Task: estimate the PBEsol on HSE06 geometries result for a gallium-vacancy complex (Vac_Si–Ga_Si) in Si (charge 0, spin 1/2, about Cs symmetry, nucleus: Ga with 3 Si at 2.37 to 2.38 Å, part of the defect, 4.06 Å from the atom with the most spin).
Answer: net spin on the atom (in its Voronoi cell) 0.008 electrons